First-principles data

tetragonal CuIn4AlSe8 (copper indium aluminum selenide) (space group P-42m) was studied in PET-OMat-S (machine-learned potential), where its min. optical phonon freq. at Γ (imag. as negative) equals 42.69 cm-1.
Within rSCAN, Ta2TiWC2 (space group P3m1) is found to have an average volume per atom of 13.2 Å^3/atom.